Computed values

adsorbate-free (111) surface of CoSi2 with Si/Co/Si as its top three atomic layers, Cl atom (bonded to S; one of 2 alike) of intact adsorbed SOCl2, coverage 0.91 per nm² by r2SCAN+rVV10 (remark: at best metastable, as a reacted form is lower) → Cl–S bond length 2.13 Å, vertical offset Δz from the highest non-H atom of the pre-adsorption surface 2.8 Å
amorphous HfO2 with 6.7 OH groups/nm², Cl atom (in ClOS; bonded to S; accepting an H bond from O) of reacted SOCl2 (split into ClO2S (with O from the slab, on Hf) and Cl (on Hf)), coverage 0.84 per nm² by r2SCAN+rVV10 (remark: one small patch, and a learned potential made the glass; other products may be lower) → Cl–S bond length 2.30 Å, accepted H-bond length (H···acceptor, O donor) 2.08 Å, vertical offset Δz from the highest non-H atom of the pre-adsorption surface 0.8 Å